CH₂C_ads → CHC_ads + H_ads on aluminum-terminated Al₃Ti(110) was studied in rev-vdW-DF2 (remark: this method missed its lab check), where its energy barrier for the surface reaction from the adsorbed initial state equals 1.21 eV.
Within rev-vdW-DF2, the reaction Ti(N(CH3)2)2* → Ti(CH3NCH2)(N(CH3)2)* + H* on Si-terminated TiSi(210) (axes b < c < a) (remark: this method missed its lab check; the barrier may be too low, as DFT didn't follow the whole path) is found to have an energy barrier for the surface reaction from the adsorbed initial state of 0.67 eV.